compound; space group; method; remark; result
TaBO4; I41/amd; py-sc-fermi, on r²SCAN's energies with HSE06's band edges; -; "Fermi level relative to the VBM at 700 K 1.30 eV; log10 valence-band hole density (cm⁻³, T = 700 K) 11.4"
ZnSc2O4; Fd-3m; py-sc-fermi, on r²SCAN's energies with HSE06's band edges; or more; Fermi level relative to the VBM at 700 K 1.79 eV